Simulation summary

We ran DFT-r2SCAN on tetragonal Mg4Ni [I4/m] and found that its formation energy is -0.1 eV/atom.
When triclinic Ca11F12MgO12 [P1] is calculated with DFT-r2SCAN, the volume is 13 Å³/atom.
We ran RPBE on the (210) surface of CrNiP [Pnma] (remark: on (210), next to Cr and Ni) and found that its barrier to splitting gaseous N2 in RPBE is 2.99 eV.
When ZnSiSb2 [I-42d] is calculated with HSE06+D3, the calculated least direct gap is 1.40 eV, the calculated band gap with spin-orbit coupling is 1.00 eV, the density is 5.32 g/cm³ and the energy above competing phases is 59 meV/atom.
When tetragonal Bi2SrZn [I4/mmm] is calculated with r²SCAN+rVV10, the volume is 29 Å³/atom.
When cubic Hg2Ir2O7 [Fd-3m] is calculated with DFT-r2SCAN (remark: the magnetic order is undecided), the largest atomic moment is 0.22 μB, the magnetisation is 0.10 T, the size of the spin polarisation at Fermi level is 4 % and the lead of parallel spins over the best other order is -1 meV per magnetic atom.
When a substitutional Li impurity at the Mg site (LiMg) in cubic magnesium peroxide is calculated with r²SCAN, against HSE06's band edges, the defect's acceptor level, above the valence-band top is 2.18 eV, the defect's deepest level, from the nearer band edge is 2.18 eV, the peak of the defect's emission is 2.70 eV and the defect's classical barrier to capture is 1.23 eV.
When tetragonal In5PdPr [P4/mmm] is calculated with DFT-r2SCAN, the density is 8.03 g/cm³, the energy above competing phases is 4 meV/atom and the states at Fermi level is 0.38 per eV per atom.